Simulation summary

1. Nb4FeP [P4/nbm], (110) surface: r²SCAN surface energy γ 2.70 J/m²